{"compound": "cubic Nb2CrMn", "space_group": "Fm-3m, no. 225", "method": "DFT (r2SCAN)", "volume [Å³/atom]": 14.4}
{"compound": "rhombohedral Sn9C", "space_group": "R3m, no. 160", "method": "DFT (PBEsol)", "volume [Å³/atom]": 31.1}
{"compound": "trigonal In4Ga2As3Sb3", "space_group": "P3m1, no. 156", "system": "+1% [1-100] uniaxial strain", "method": "DFT (PBEsol)", "volume [Å³/atom]": 29.6}
{"compound": "RbInSe", "space_group": "Cmcm", "system": "+1% uniaxial strain along [010]", "method": "MACE-MPA-0 (machine-learned potential)", "volume [Å³/atom]": 35.6}
{"compound": "rhombohedral K2CdSnBr6", "space_group": "R3, no. 146", "method": "DFT (r2SCAN)", "volume [Å³/atom]": 34.5}
{"compound": "trigonal Fe3Al2Ge", "space_group": "P-3m1, no. 164", "method": "WC", "volume [Å³/atom]": 11.5}
{"compound": "orthorhombic ScAl3N4", "space_group": "Amm2, no. 38", "system": "-1.6% [010] uniaxial strain", "method": "DFT (PBEsol)", "volume [Å³/atom]": 11.3}
{"compound": "orthorhombic PtAu5", "space_group": "Cmmm, no. 65", "system": "-3.6% biaxial strain parallel to (100)", "method": "rMS-RPBEl", "volume [Å³/atom]": 16.4}